Q: What does DFT (r2SCAN) give for In<sub>2</sub>AuNi (P-3m1)?
A: The absorption of a small sphere in water (400 to 700 nm) is 16 μm²/μm³ and the absorption of a small sphere in water (700 to 1350 nm) is 4.3 μm²/μm³.

Task: estimate the r²SCAN+U result for MoMnSr<sub>2</sub>O<sub>6</sub> (I4/m).
Answer: electron mass (in the ab plane) 0.82 m_e

Task: estimate the r²SCAN with spin–orbit coupling result for ZnLuRbTe<sub>2</sub>S (Cmcm).
Answer: valence spin splitting 0.00 meV, valence spin splitting coefficient α 0.00 eV Å, conduction spin splitting 0.00 meV and conduction spin splitting coefficient α 0.00 eV Å

Task: estimate the DFT (r2SCAN) result for RuSbTe (Pmn2<sub>1</sub>).
Answer: interband ε2 (0.5 eV) 4.1, interband ε2 (0.75 eV) 3.7, interband ε2 (1 eV) 7.2, interband ε2 (1.25 eV) 8.5, interband ε2 (1.5 eV) 10 and interband ε2 (2 eV) 11

Task: estimate the r²SCAN shifted to the HSE06 gap result for AlCs<sub>3</sub>H<sub>6</sub> (Fm-3m).
Answer: onset of direct absorption at 10 per μm 4.64 eV, direct absorption at 589 nm 0.00 per μm and efficiency of an ideal solar cell 0.5 μm thick by direct absorption 0.0 %

Task: estimate the DFT (r2SCAN) result for Al<sub>2</sub>MgS<sub>4</sub> (Pnma).
Answer: mean Bader charge (Mg) 1.71 e, mean Bader charge (Al) 2.36 e and mean Bader charge (S) -1.61 e

Task: estimate the DFT (r2SCAN) result for Y3RhPt2Zn3 (P-62m).
Answer: states at the Fermi level per eV per atom of its element (Y 4d) 0.88, states at the Fermi level per eV per atom of its element (Rh 4d) 0.36, states at the Fermi level per eV per atom of its element (Pt 5d) 0.14 and states at the Fermi level per eV per atom of its element (Zn 3d) 0.007

Q: What does r²SCAN+rVV10 give for Cs4La3CeTe8 (R-3m)?
A: The nearest neighbours (Ce–Te) is 3.23 Å, the nearest neighbours (La–Te) is 3.24 Å and the nearest neighbours (Cs–Te) is 3.81 Å.

Q: What does r²SCAN+rVV10 give for C<sub>16</sub>H<sub>14</sub>N<sub>2</sub>O<sub>3</sub> (P-1)?
A: The computed least direct gap is 3.87 eV.

Task: estimate the hybrid DFT (HSE06) result for Sc<sub>6</sub>As<sub>2</sub>TeSe<sub>3</sub> (C2/m).
Answer: computed band gap 0.0 eV

Task: estimate the hybrid DFT (HSE06) result for Na3Cr3SnO8 (R-3m).
Answer: computed band gap 4.7 eV

Task: estimate the r²SCAN shifted to the HSE06 gap result for Sr2B5O9(OH)·H2O (P1).
Answer: refractive index at 589 nm (at 45° from c) 1.60, refractive index at 589 nm (at 46° from c) 1.61 and refractive index at 589 nm (at 4° from b) 1.63